DFT results

According to rev-vdW-DF2, an atomically thin sheet of orthorhombic germanium(II) sulfide (Pnma, no. 62) (N = 2 layers) has an average distance from each atom to its closest neighbor of 2.434 angstrom, a vertical distance between the top and bottom atoms of 7.905 angstrom and an average layer-to-layer distance of 5.290 angstrom.

According to GGA-PBEsol, the (100) face of AgCu2Sn intermetallic (Pmn21, no. 31) (4.4 Å thick film) has an average distance from each atom to its closest neighbor of 2.613 angstrom, a slab thickness between the outermost nuclei of 2.663 angstrom and a minimum nearest-neighbour distance of 2.528 angstrom.

According to GGA-PBE, the (010) surface of CuGaAsCl (Cc) (11.8 Å film) has an average distance from each atom to its closest neighbor of 2.324 angstrom, a slab thickness between the outermost nuclei of 10.74 angstrom and a minimum nearest-neighbour distance of 2.218 angstrom.

At the GGA-PBEsol level, the (11-20) surface of ZrV2CN2 (P3m1) (9.1 Å film) shows an average distance from each atom to its closest neighbor of 1.973 angstrom, a slab thickness between the outermost nuclei of 7.776 angstrom and a minimum nearest-neighbour distance of 1.769 angstrom.